Calculated properties

rev-vdW-DF2 run on SiH2 adsorbed on Si-terminated hexagonal MoSi2(10-11) (remark: some starts fell apart, so it may be short-lived) finished: shortest bond from adsorbate Si to surface Si = 2.47 Å, shortest bond from adsorbate Si to surface Mo = 2.50 Å, shortest bond from adsorbate H to surface Mo = 1.80 Å, longest Si-H bond length within the adsorbate = 1.86 Å
rev-vdW-DF2 run on SiHCH3/C54-TiSi2(111) (Si-terminated) finished: shortest bond from adsorbate Si to surface Si = 2.46 Å, shortest bond from adsorbate Si to surface Ti = 2.59 Å, C-H bond length within the adsorbate = 1.10 Å, C-Si bond length within the adsorbate = 1.89 Å, Si-H bond length within the adsorbate = 1.50 Å
rev-vdW-DF2 run on cyclo[C(CH2CH3)(SiH)CHCHCHCH] adsorbed on Ni/Si-terminated NiSi(010) (axes b < a < c) finished: shortest bond from adsorbate Si to surface Si = 2.32 Å, shortest bond from adsorbate Si to surface Ni = 2.36 Å, shortest bond from adsorbate C to surface Ni = 2.15 Å, shortest bond from adsorbate C to surface Si = 1.92 Å, longest C-C bond length within the adsorbate = 1.56 Å, C-Si bond length within the adsorbate = 1.97 Å